Formula & Case & Method & Remark & Average initial-state W 4f BE shift due to the defect for 2 atoms 1.9 Å from its center [eV] & W 4f ΔBE due to the defect (initial state, single atom, r = 2.0 Å from the defect centre) [eV] & W 4f ΔBE due to the defect (initial state, single atom, r = 2.2 Å from the defect centre) [eV] & W 4f ΔBE due to the defect (initial state, single atom, r = 2.3 Å from the defect centre) [eV] & W 4f ΔBE due to the defect (initial state, single atom, r = 3.0 Å from the defect centre) [eV] & Average initial-state W 4f BE shift due to the defect for 2 atoms 3.3 Å from its center [eV] \\
\hline
monoclinic HfO2(010) between W(110) electrodes & interstitial O (2.5 Å into the electrode from the electrode's outer plane; nearest its centre are O at 0.0 Å, W at 1.9 Å and W at 1.9 Å) in a stack & PBEsol on r2SCAN geometries & atoms' shifts narrowly missed their lab check; one small model of the interface & 0.07 & 0.29 & 0.39 & 0.34 & -0.09 & 0.00 \\